First-principles data

| compound | case | method | remark | two-body interaction energy at 2 Å separation [eV] | two-body interaction energy at 2.4 Å separation [eV] |
|---|---|---|---|---|---|
| pair of neutral Re and Tl atoms in vacuum | lowest electronic state found, relative to the separate atoms | scalar-relativistic MP2 | not checked against measurements; lacks spin-orbit coupling, which matters here | 5.109 | 0.444 |